mercury cadmium bromide (Hg2CdBr6) [C222, No. 21] was studied in at 0 K, r²SCAN, where its largest linear electro-optic coefficient at constant strain equals 32.18 pm/V, its maximum n³r (clamped) equals 232.9 pm/V and its maximum clamped n³r/ε (ε along the applied field) equals 15.55 pm/V.